DFT results

Crystal & Symmetry & Case & Functional & Remark & Result \\
\hline
Au2RuO3 & C2/m & - & r²SCAN & - & volume 14.2 Å³/atom \\
Rb$_3$KB$_4$F$_{16}$ & P-4m2, No. 115 & - & HSE06 & - & calculated band gap 10.21 eV \\
SbTeBr & Pnma, No. 62 & - & r2SCAN+rVV10 & - & magnetic moment 0.00 μB/atom \\
V$_2$TiO$_6$ & P2/c, No. 13 & - & r2SCAN+U & - & volume 11.6 Å³/atom \\
AuBO$_2$ & P2$_1$/c, No. 14 & - & r²SCAN & - & calculated least direct gap 1.50 eV \\
CuPtTa & Pnma, No. 62 & (103) facet & r²SCAN & - & surface energy 1.97 J/m2 \\
Sr2MoO4 & Cmce & - & r2SCAN+U & - & bulk modulus 131 GPa \\
Sc$_2$PtS$_4$ & R-3m, No. 166 & - & r2SCAN+rVV10 & the magnetic order is undecided & largest atomic moment 0.89 μB; magnetisation 0.16 T; size of the spin polarisation at Fermi level 46 % \\